Calculated properties

Sc3Co2Sn in P4/mmm
functional: DFT (LDA)
magnetic moment: 0.00 μ_B/atom

CrSbF6 in R-3, No. 148, +1.5% shear strain between [1-100] and [0001]
functional: AM05+U
magnetic moment: 0.38 μ_B/atom

BaMnWO6 in P312, +1% uniaxial strain along [11-20]
functional: WC
magnetic moment: 0.33 μ_B/atom

Fe2As2O7 in C2/m, No. 12
functional: DFT (LDA)
magnetic moment: 0.73 μ_B/atom